First-principles data

formula & case & functional & remark & segregation energy from a substitutional site in bulk WSi2 (negative if bound) (most stable site) [eV] \\
\hline
Co substituting for Si at the (211) twin boundary in C11b WSi2 & one solute atom per 0.85 nm² & r2SCAN & not checked against measurements; may not be fully relaxed; the solute relaxes over 1 Å off that site & -2.06 \\